Simulation summary

* Nd4NI3Cl2 in C2/m: r²SCAN+rVV10 (remark: 4f levels left out) theoretical SOC-corrected band gap 0.00 eV
* AgKNpTe3 in Cmcm: hybrid DFT (HSE06) theoretical direct gap Eg^dir 1.39 eV
* Ce2N4PuZr in P2/m: DFT (r2SCAN) theoretical SOC-corrected band gap 0.00 eV
* F6NbV in P-1: r²SCAN+U V quadrupolar coupling constant CQ (absolute value) 1.54 MHz, highest zero-field quadrupole resonance frequency of the V nuclei 0.321 MHz
* Ag4AlZn3 in P4/mmm: DFT (r2SCAN) Vzz(Al) -0.13 ×10²¹ V/m², asymmetry parameter of the electric field gradient at Al 0.00, Al quadrupolar coupling constant CQ (absolute value) 0.472 MHz, highest zero-field quadrupole resonance frequency of the Al nuclei 0.141 MHz
* InY6Zn5 in Immm: DFT (r2SCAN) ρλ along the worst axis 18.7 ×10⁻¹⁶ Ω m²
* AlNaSe2 in I4/mcm: DFT (r2SCAN) ΔE_hull 24 meV/atom, cohesive energy per atom 3.64 eV atom⁻¹, theoretical density 3.73 g/cm³
* Co3GaGe2 in P6/mmm: DFT (r2SCAN) ρλ along the worst axis 39.8 ×10⁻¹⁶ Ω m²
* Ag2RuY8 in C2/m: DFT (r2SCAN) ρλ along the worst axis 49.5 ×10⁻¹⁶ Ω m², spin polarization of the current 11 %
* Ag5Al7Y in Imm2: DFT (r2SCAN) imaginary part of the dielectric constant due to interband transitions at 0.5 eV 69, imaginary part of the dielectric constant due to interband transitions at 0.75 eV 47, imaginary part of the dielectric constant due to interband transitions at 1 eV 32, imaginary part of the dielectric constant due to interband transitions at 1.25 eV 31, imaginary part of the dielectric constant due to interband transitions at 1.5 eV 30, imaginary part of the dielectric constant due to interband transitions at 2 eV 31
* Se4V3 in P6_3/m: DFT (r2SCAN) Vzz(V) -3.23 ×10²¹ V/m², asymmetry parameter of the electric field gradient at V 0.60, V quadrupolar coupling constant CQ (absolute value) 4.06 MHz, highest zero-field quadrupole resonance frequency of the V nuclei 0.837 MHz
* Bi2Pd4Sr3 in C2/m: r²SCAN+rVV10 formation enthalpy -0.71 eV atom⁻¹
* Co5Fe3 in C2: DFT (r2SCAN) iron 3d occupation number per atom 6.7, DOS-weighted average of E − EF over occupied Fe 3d states -3.27 eV, cobalt 3d occupation number per atom 7.7, DOS-weighted average of E − EF over occupied Co 3d states -3.13 eV
* AuCu2Pt in Fm-3m: DFT (r2SCAN) real part of the dielectric function at 633 nm -9.6, Im(ε) at 633 nm 15
* Cr3FeTa4 in Pmmm: DFT (r2SCAN) imaginary part of the dielectric constant due to interband transitions at 3 eV 26, imaginary part of the dielectric constant due to interband transitions at 5 eV 16
* C2NaO6Ru in R-3: DFT (r2SCAN) O quadrupolar coupling constant CQ (absolute value) 7.75 MHz, highest zero-field quadrupole resonance frequency of the O nuclei 2.09 MHz